Calculated properties

According to r2SCAN+rVV10, SiHCl3 adsorbed on Ru(0001), with a quarter layer of O in hcp hollows (2×2) (coverage 0.99 per nm², reacted: split into SiCl2 (on O and Ru), H (on Ru) and Cl (on Ru), 1 Si-H and 1 Si-Cl bonds opened) has a nonlocal dispersion contribution to the adsorption energy of -0.67 eV.

At the r2SCAN+rVV10 level, GaEt3 adsorbed on fluorinated bixbyite In2O3(111), with 10.1 F per nm² (molecularly adsorbed at 0.56 per nm²) (remark: the gap nearly closes, so it's sensitive to the cell and method; one of several forms of this termination; at best metastable, as a reacted form is lower in r2SCAN+rVV10) shows a nonlocal dispersion contribution to the adsorption energy of -0.52 eV.

At the r2SCAN+rVV10 level, HCl adsorbed at the bare (-111) face of monoclinic HfO₂ (coverage 0.76 per nm², reacted: split into Cl (on Hf) and H (on O), 1 Cl-H bond opened) shows a nonlocal dispersion contribution to the adsorption energy of -0.23 eV.

At the r2SCAN+rVV10 level, trisilylamine adsorbed on bare Rh(111) (coverage 1.01 per nm², reacted: split into Si3NH3 (on Rh) and 6 × H (on Rh), 6 Si-H bonds opened) shows a nonlocal dispersion contribution to the adsorption energy of -0.91 eV.

At the r2SCAN+rVV10 level, SiMe3(NEt2) adsorbed on bare monoclinic WO3(001) (molecularly adsorbed at 0.92 per nm²) (remark: the gap nearly closes, so it's sensitive to the cell and method; at best metastable, as a reacted form is lower in r2SCAN+rVV10) shows a nonlocal dispersion contribution to the adsorption energy of -0.49 eV.

According to r2SCAN+rVV10, F₂/β-Ga₂O₃(010) (clean surface) (coverage 0.73 per nm², reacted: split into 2 × F (on Ga), 1 F-F bond opened) (remark: the program warned about an electronic state; the gap nearly closes, so it's sensitive to the cell and method; the surface is metastable, as it has a lower form) has a nonlocal dispersion contribution to the adsorption energy of -0.11 eV.

At the r2SCAN+rVV10 level, SnCl₄(ads) on clean Mo(110) (coverage 0.89 per nm², reacted: split into Sn (on Mo) and 4 × Cl (on Mo), 4 Sn-Cl bonds opened) shows a nonlocal dispersion contribution to the adsorption energy of -0.87 eV.

According to r2SCAN+rVV10, atomic H adsorbed on hydroxylated rutile SnO2(110), with 4.7 terminal OH and 4.7 bridging OH per nm² (surface concentration 0.78E14 cm-2) (remark: a self-trapped state could be lower; the gap nearly closes, so it's sensitive to the cell and method; a bond of the surface opens) has a nonlocal dispersion contribution to the adsorption energy of -0.01 eV, a ΔZPE of adsorption of 0.31 eV and an ω_max of the adsorbate (harmonic) of 3623 cm⁻¹.